Simulation summary

HSE06 on r²SCAN geometries predicts that an O atom (bonded to 2 Ga and 1 Zn; 3.64 Å from the defect) at an O vacancy (charge +2; the missing O was bonded to 1 In and 2 Zn; nearest metals Zn at 2.6 Å, Zn at 2.7 Å, In at 3.1 Å, Zn at 3.5 Å and Ga at 3.6 Å) in InGaZnO4 quenched into the amorphous state at 270 K ps⁻¹ (remark: such values missed their lab check; a learned potential made the glass; includes a lasting rearrangement of the glass) has a ¹⁷O quadrupole coupling C_Q (eQV_zz/h) of 4.33 MHz.